Within r²SCAN+rVV10, the reaction O(surface) + 1/2 S2(g) → S(surface) + 1/2 O2(g) on initially bare rutile SnO2(110), after replacing 4.7 O per nm² by S (in-plane supercell area: 1.29 nm2) (remark: not checked against measurements; sensitive to the slab's thickness) is found to have an integral reaction energy at this coverage, averaged from zero coverage of 1.13 eV. Within DFT (r2SCAN), an interstitial O defect in the near-interface region of a SiO$_2$/4H-SiC(11$\bar{2}$0) stack (in a-SiO$_2$, 1.7 Å from interface 1, nearest neighbours 1 O + 1 Si (q = 0) and 2 Si (q = -2)) (remark: one site in one model; shallow levels aren't counted; its rebonding leaves an atom further out short of a bond; its depth differs with its charge) is found to have a stable charge state at the VBM of 4H-SiC of -1 e and a thermodynamically stable charge state with the Fermi level at the 4H-SiC CBM of -2 e. The reaction Cu* + 2 HCl(g) + TMEDA(g) → Cu vacancy holding 2 H + CuCl2(TMEDA)(g) (TMEDA = tetramethylethylenediamine) at a top Cu atom (originally bonded to 3 O) on adsorbate-free CuO(111) (in-plane supercell area: 1.39 nm2) was studied in RPBE//r²SCAN+rVV10 (remark: not checked against measurements; another spin state is close in energy; its electronic state is in doubt; r2SCAN+rVV10 distorts this crystal's cell), where its overall reaction energy per atom removed equals -1.63 eV. Within hybrid DFT (HSE06), Ga on Hf's site next to La on Zr's site in HfZrO4 [Pc] (polar orthorhombic phase, Hf and Zr in alternate (001) planes, charge -1, spin 1/2, about C1 symmetry, nucleus: O with 1 Ga at 1.93 Å, 1 Zr at 2.10 Å, 1 O at 2.13 Å and 1 La at 2.43 Å, 2.13 Å from the atom with the most spin) (remark: this charge is never the stable one) is found to have a ¹⁷O isotropic hyperfine coupling constant of -59.4 MHz, an anisotropic part b of the ¹⁷O hyperfine interaction (A∥ = a$_{iso}$ + 2b) of -72.1 MHz, an atomic spin population (Voronoi partitioning) of 0.444 electrons, an atomic s spin population ρ$_s$ (PAW sphere) of 0.010 electrons and a p-projected spin magnetization within the atom's PAW sphere of 0.382 electrons.